Calculated properties

## C15 V2Ta, point defect Na_{Ta}, on 1 of 8 sublattice sites
DFT (r2SCAN) results
remark: doubtful
DOS within ~0.4 eV of E_F: 1.102 states/eV per atom

## AlZnRhIr (space group P-43m)
DFT (r2SCAN) results
ΔH_f: -0.77 eV/atom

## Ga6NiCe (space group P4/mmm), neutral point defect Ni_{Ga} (next to 5 Ga), supercell of 32 atoms
DFT (PBEsol) results
DOS within ~0.4 eV of E_F: 1.326 states/eV per atom

## WZrBaN4(110) (space group P21/m), film thickness 8.0 Å
optB86b-vdW results
remark: doubtful: the cells may differ in a second way, such as a distortion that only some of them made, so their differences needn't come from the stated change
computed smallest valence-to-conduction band gap at the same k-point: 1.821 eV

## AgCrTe2 (space group R-3m)
DFT (r2SCAN) results
cell length a: 4.037 Å
c-axis length: 24.52 Å
density: 5.976 g/cm³
mean nearest-neighbour distance: 2.666 Å
minimum distance between any two atoms: 2.641 Å

## WNbTiN3 (space group P3m1), neutral point defect V_{N} (next to 3 Nb and 3 Ti), 24-atom cell, μ_i = μ_i(pure element)
SCAN results
remark: doubtful: it includes the strain energy of another functional's geometry
formation enthalpy: 4.49 eV

## HgK2SeTe(100) (space group P21/m), film thickness 15.9 Å
HISS+SOC results
valence band maximum below the vacuum level: 4.35 eV

## Cs2CdTe2 (space group Ibam)
DFT (PBEsol) results
V/N: 44.1 A^3/atom

## Y3Ge2Si2 (space group C2/m), (001) surface, 20.0 Å film
DFT (PBEsol) results
surface energy γ: 1.14 J/m^2

## tetragonal Ta5Si3, point defect Pb_{Si} (9-fold site), doped with 16.7% lead
DFT (r2SCAN) results
DOS within ~0.4 eV of E_F: 0.368 states/eV per atom

## Zn3Ni12W (space group P4/mmm)
hybrid DFT (HSE06) results
DOS within ~0.4 eV of E_F: 0.300 states/eV per atom
spin polarisation of the electronic states near the Fermi level: -23.57 %
largest on-site spin moment: 0.655 μ_B

## ordered Hf0.5Zr0.5TiAs (space group I4mm), neutral point defect V_{Hf}, 30-atom cell, μ_i = μ_i(pure element)
r2SCAN+SOC results
remark: doubtful: it includes the strain energy of another functional's geometry
formation enthalpy: 2.83 eV

## In2BaS2Se2 (space group Cccm), point defect As_{S}, on 1 of 8 sublattice sites
hybrid DFT (HSE06) results
energy of substitution: 2.26 eV

## Ag2Pd7Ca3 (space group C2/m)
DFT (PBEsol) results
remark: doubtful: it relaxed to a cell whose proportions differ from the given one's by over 8%
DOS within ~0.4 eV of E_F: 0.479 states/eV per atom

## beta-Mn-type Al2Mo3C, point defect P_{C}, on 1 of 4 sublattice sites
DFT-LDA results
DOS within ~0.4 eV of E_F: 0.684 states/eV per atom

## Mn2IrN (space group P-6m2), (11-20) surface, 11.9 Å film
DFT (r2SCAN) results
remark: doubtful: the cells may be in different spin or electronic states, so their differences needn't come from the stated change
magnetization M: 0.99 μB/atom